YTiF6 [Fm-3m] was studied in GGA-PBEsol, where its min. optical phonon freq. at Γ (imag. as negative) equals 35.82 cm-1.